Computed values

At the DFT (r2SCAN) level, Mg₃Pt₂Sn₂ (P6₃/mmc) shows a Pt 5d orbital occupancy per atom of 9.2, a centroid of the occupied Pt 5d PDOS (EF = 0) of -3.78 eV, a Sn 5s orbital occupancy per atom of 1.6, a centroid of the occupied Sn 5s PDOS (EF = 0) of -7.52 eV, a Sn 5p orbital occupancy per atom of 3.0 and a centroid of the occupied Sn 5p PDOS (EF = 0) of -3.22 eV. According to DFT (r2SCAN), B₄NiZr (Pbam) has an average interband dielectric loss factor ε″ over the 800–2500 nm band of 34. At the DFT (r2SCAN) level, Be₂CdZr₂ (Cmmm) shows a lightness in the CIE L*a*b* color space of 77, an a* (CIELAB colour) of 0.00, a yellowness (b*) of 0.00 and a CIELAB chroma C* of 0.00. At the DFT (r2SCAN) level, YAg3Ga (Pmmn) shows a shortest Ag–Ga bond length of 2.48 Å and a shortest Y–Ag bond length of 3.04 Å. At the DFT (r2SCAN) level, BSb₃Zr₅ (P6₃/mcm) shows a total DOS at the Fermi energy calculated with SOC of 0.31 per eV per atom. According to DFT (r2SCAN), Ga₃SnSr₂Zn₄ (P-4m2) has an E_form of -0.4 eV atom⁻¹. According to DFT (r2SCAN), GaMoTi₃ (C2/m) has a magnetic moment per atom of 0.0 μB/atom. According to DFT (r2SCAN), the 121Sb Mössbauer spectrum of AsSb₂Sc₄Se (P2/m) has a mean IS (vs. InSb) of 1.39 mm/s. At the DFT (r2SCAN) level, AgBa₄Bi (C2/c) shows a worst-axis ρ0λ of 116 ×10⁻¹⁶ Ω m² and a current spin polarization of 3 %. At the r²SCAN+rVV10 level, C₁₂H₈ClNO₅S (P-1) shows an average atomic basin volume of carbon from Bader analysis of 10.5 Å^3, an average atomic basin volume of hydrogen from Bader analysis of 6.1 Å^3, an average atomic basin volume of oxygen from Bader analysis of 16.5 Å^3, an average atomic basin volume of nitrogen from Bader analysis of 6.7 Å^3, an average atomic basin volume of sulfur from Bader analysis of 5.5 Å^3 and an average atomic basin volume of chlorine from Bader analysis of 29.2 Å^3. At the DFT (r2SCAN) level, Ge₄InPt₃Sr₂ (P-4m2) shows a mean Bader charge on strontium atoms of 1.41 e, a mean Bader charge on platinum atoms of -1.16 e, a mean Bader charge on indium atoms of 0.40 e and a mean Bader charge on germanium atoms of 0.07 e. According to hybrid DFT (HSE06), cadmium chromium sulfide thiospinel has a calculated direct band gap of 2.14 eV.